First-principles data

Formula, Space group, Functional, Volume [Å3/atom]
MgFe6Sn6, Immm, r2SCAN meta-GGA, 17.2
PbH6C2P2O6, P63, r²SCAN+rVV10, 12.7